First-principles data

Q: What does hybrid DFT (HSE06) give for the (001) surface of GaVO4 (C2/m) (12.4 Å film)?
A: The theoretical band gap Eg is 3.7 eV.

Q: What does hybrid DFT (HSE06) give for trigonal CoNiCuAl2 intermetallic (P3m1, No. 156)?
A: The theoretical band gap Eg is 0.0 eV.

Q: What does hybrid DFT (HSE06) give for the (001) surface plane of monoclinic sodium thorium silver selenide (Na2ThAg2Se4) (C2/m, No. 12) (film 20.8 angstroms in thickness)?
A: The theoretical band gap Eg is 2.1 eV.

Task: estimate the TM result for the (100) surface plane of tetragonal Mg2YAu2 intermetallic (I4/mmm, No. 139) (film 4.0 angstroms in thickness).
Answer: theoretical band gap Eg 0.0 eV